Calculated properties

crystal	space group	functional	unscreened Drude plasma energy [eV]	smallest principal Drude plasma energy ħω_p [eV]	lowest plasmon energy [eV]	plasmonic quality factor −ε_1/ε_2 at 633 nm	solar absorptance of an opaque sample [%]	fraction of daylight transmitted by a 10-nm-thick film [%]
Sc2Rh3Zn2	C2/m	r2SCAN	4.08	3.58	12.29	0.17	42	30